compound & symmetry & case & functional & remark & lowest resonant phonon-scattering frequency (sharp or broad, from the scattering phase shifts) [THz] \\
\hline
cubic diamond (C) & - & cobalt interstitial ($\mathrm{Co_{i}}$), q = -1 & PBEsol (partly with r2SCAN force constants) + T-matrix & not checked against measurements; from a small supercell, whose images affect the defect strongly & 5.8 \\
β-Si3N4 & P63/m & Hf on Si's site, charge -2 & HSE06 (partly with r2SCAN force constants) + T-matrix & not checked against measurements; the defect's scattering is probably a little low; a charged defect's resonance can depend on the cell's size; this method makes the pure crystal's conductivity far too high & 3.1 \\
alpha-Al$_{2}$O$_{3}$ & R$\bar{3}$c & tin substitutional on aluminum ($\mathrm{Sn_{Al}}$), q = +1 & PBEsol (partly with r2SCAN force constants) + T-matrix & not checked against measurements; the defect's scattering is probably a little low; a charged defect's resonance can depend on the cell's size & 4.6 \\
beta-Ga$_{2}$O$_{3}$ & C2/m & phosphorus substitutional on oxygen ($\mathrm{P_{O}}$), P relaxed away from the threefold O site next to two tetrahedrally coordinated Ga atoms, charge state -1 & r2SCAN + T-matrix & not checked against measurements; the defect's scattering is probably a little low; a charged defect's resonance can depend on the cell's size & 2.7 \\
3C-SiC & - & lanthanum substitutional on carbon ($\mathrm{La_{C}}$), q = +3, La displaced from the lattice site after relaxation & HSE06 (partly with r2SCAN force constants) + T-matrix & not checked against measurements; the defect's scattering is probably a little low; a charged defect's resonance can depend on the cell's size; from a small supercell, whose images affect the defect strongly & 2.9 \\
zinc-blende Ge$_{0.5}$Si$_{0.5}$ & - & Ge vacancy, ordered model, q = +2 & r2SCAN + T-matrix & not checked against measurements; the real, disordered material conducts heat much less well; a lower structure may have been missed; this charge state may not be the stable one; rough, as an atom is too loosely held to be harmonic; sensitive to a small gap between the defect's levels & 2.0 \\
c-In$_{2}$O$_{3}$ & - & chromium substitutional on indium ($\mathrm{Cr_{In}}$), indium site of point symmetry C2, charge-neutral, total spin moment 3 μ$_{B}$ per defect & PBEsol (partly with r2SCAN force constants) + T-matrix & not checked against measurements; leaves out scattering by the defect's spin or reorientation; sensitive to a small gap between the defect's levels & 4.6 \\
AlN & - & oxygen substitutional on nitrogen ($\mathrm{O_{N}}$), q = -1, O displaced from the lattice site after relaxation & HSE06 (partly with r2SCAN force constants) + T-matrix & not checked against measurements; the defect's scattering is probably a little low; a charged defect's resonance can depend on the cell's size & 2.3 \\